unmodified aluminum (111), ordered monolayer of the amine C4H11N (R-NH2 → RNH2*, R = butyl), 4.84 molecules per nm², 1 per cell | optB88-vdW on rev-vdW-DF2 geometries (remark: not checked against measurements; noisy by about 0.05 eV) | φ (uncoated substrate): 4.26 eV